Compound & Symmetry & System & experiment & Theory & Result \\
\hline
Sm2O3 & C2/m & - & formation enthalpy = -437.9 kcal/mol (monoclinic, 298 K) & r2SCANh & formation energy -3.75 eV/atom \\
KLaSiO$_4$ & Pnma & - & - & r2SCAN & density 4.62 g/cm³; energy above competing phases -32 meV/atom; cohesive energy 6.15 eV/atom \\
Na3SbO & P1 & - & - & r2SCAN & density 3.09 g/cm³; energy above competing phases 53 meV/atom; cohesive energy 2.77 eV/atom \\
LiLaPd6B & F-43m & element: Li & - & r2SCAN, harmonic & root-mean-square displacement of Li along one axis at 298 K by r2SCAN 0.145 Å \\
SrSmMnO$_4$ & I4mm & - & - & r2SCAN+U & volume 13.0 Å³/atom \\
Hf$_3$TeSe & I4mm & - & - & r2SCAN+rVV10 & net magnetic moment 0.00 μB/atom \\
Na2Sr2HgPo2Te & R-3m & - & - & G0W0 from r2SCAN (with r2SCAN's spin-orbit coupling added) & calculated least direct gap by G0W0 with spin-orbit coupling 1.76 eV; calculated excess of the least direct gap over the band gap by G0W0 with spin-orbit coupling 0.00 eV \\
Lu$_2$C & R-3m & - & - & r2SCAN+D4 & volume 20.4 Å³/atom \\
Ti$_2$TaPo(PO$_4$)$_6$ & R3 & - & - & r2SCANh & calculated band gap 1.01 eV \\
KBa5PtBi2 & Immm & no spin & - & r2SCAN+rVV10 & formation energy -0.75 eV/atom \\
Mn$_2$Co$_2$NiSb$_2$ & Pmn2$_1$ & - & - & r2SCAN & net magnetic moment 1.43 μB/atom \\
MgRuSn & Cmcm & - & - & r2SCAN & volume 17.6 Å³/atom \\
IrOsSbTeSeS & Pc & - & - & r2SCAN+rVV10 & shear modulus 102 GPa; Young's modulus 251 GPa \\
Co$_2$ZnGa$_4$Ge & Pm & - & - & rev-vdW-DF2 & density 7.15 g/cm³; energy above competing phases 21 meV/atom; states at Fermi level 0.29 per eV per atom \\
NiTi$_2$O$_5$ & Cmcm & - & - & r2SCAN+U & net magnetic moment 0.00 μB/atom \\
YAlGeTe & P-3m1 & - & - & r2SCAN & shear modulus 16 GPa; Young's modulus 40 GPa \\
Pt$_5$Cu & I4/mmm & - & - & r2SCAN & density 19.54 g/cm³; energy above competing phases 9 meV/atom; cohesive energy 5.48 eV/atom; states at Fermi level 1.06 per eV per atom \\
BaLaIrH$_6$Te & P2/m & - & - & r2SCAN & formation energy -0.90 eV/atom \\
Pb2Sc5Zr2N6 & P63/mmc & element: Pb & - & r2SCAN & mean screening shift of Pb 4f7/2 -0.05 eV \\
BeWO4 & F-43m & - & - & HSE06 & calculated band gap 6.31 eV \\
(11-1)-oriented Pt$_2$GaSi surface & P2$_1$/m & - & - & r2SCAN & work function 4.58 eV \\
Cs$_4$NiPtAs$_4$ & C2/m & - & - & HSE06 & calculated band gap 1.51 eV \\
Li$_4$Ba$_3$Cu$_2$Ge$_2$SiS$_{12}$ & C2 & - & - & HSE06 & calculated band gap 3.17 eV \\
ZnIn$_{14}$TcO$_{24}$ & P-1 & - & - & r2SCAN & density 6.95 g/cm³; energy above competing phases 19 meV/atom; cohesive energy 4.54 eV/atom \\